PBE0-D3(BJ)//ωB97X-D3(BJ) predicts that gaseous HfCp2Me2 (name: bis(cyclopentadienyl)dimethylhafnium) (remark: not checked against measurements) has a vertical ionization energy of 8.24 eV and an adiabatic ionization energy of 7.69 eV.